We ran rev-vdW-DF2 on Hf(cyclo[CCHCHCHCH])CpCl2 adsorbed on Hf/N-terminated HfN(100) and found that its minimum adsorbate–surface Hf–N distance is 2.29 angstrom, its minimum Hf-Hf bond length between adsorbate and surface is 3.10 angstrom, its minimum adsorbate–surface C–Hf distance is 2.34 angstrom, its minimum adsorbate–surface Cl–Hf distance is 2.53 angstrom, its longest Hf-C bond length in the adsorbate is 2.55 angstrom and its longest intra-adsorbate C-C bond length is 1.46 angstrom.